r2SCAN+SOC gives ZnTa3B8 (P6/mmm) a mean atomic volume of 9.2 Å^3/atom. PBEsol gives Zn₂CuMg (P6₃/mmc) (remark: without LO-TO splitting) a highest optical phonon frequency at Γ of 285 cm-1. r2SCAN predicts that SnGdN (P4/nmm) has a formation enthalpy of -0.80 eV/atom. PBEsol gives MoTi₂Nb₃ (Amm2) a calculated band gap of 0.00 eV. HSE06 predicts that In₆NP₄As (P3m1) (at 2 GPa) has a calculated min. direct gap of 0.164 eV. OFR2 predicts that Y2CuPt (Fm-3m) has a calculated band gap of 0.00 eV. MACE-MPA-0 (machine-learned potential) gives Bi₃GaIn₂Cd₃S₃ (Cm) (remark: without LO-TO splitting) a highest optical phonon frequency at Γ of 258 cm-1. r2SCAN gives MoMg₃P₄ (Pmn2₁) (-0.5% uniaxial strain along [100]) a mean atomic volume of 23.7 Å^3/atom.